First-principles data

K2NaUCl6 [P2_1/c]; HSE06; calculated minimum vertical gap between the valence and conduction bands 3.27 eV
V2CoIr [P4/mmm]; r2SCAN; plasma energy 5.49 eV; rms electron group velocity at E_F 3.79 ×10⁵ m/s; resistivity–mean free path product (ρλ) 6.74 ×10⁻¹⁶ Ω m²; ω_p,min 4.14 eV; ω_p,max 6.05 eV; ρ_0λ along the best axis 5.37 ×10⁻¹⁶ Ω m²
BaSb2 [P2_1/m]; r²SCAN+rVV10; wavelength at the reflectance minimum 650 nm; reflectance at the dip 40 %
U3Ni3Sb4 [I-43d]; r2SCAN; formation energy from the elements -0.65 eV per atom